| Compound | Symmetry | Method | Result |
|---|---|---|---|
| silver sulfide | #63 | r²SCAN | ΔE(VB1–VB2) 0.25 eV |
| CaPt3Ga4 | P4/mmm | r²SCAN | elastic constant C$_{11}$ 133 GPa; elastic constant C$_{12}$ 95.4 GPa; elastic constant C$_{13}$ 115 GPa; elastic constant C$_{33}$ 158 GPa; elastic constant C$_{44}$ 23.9 GPa; elastic constant C$_{66}$ 18.6 GPa |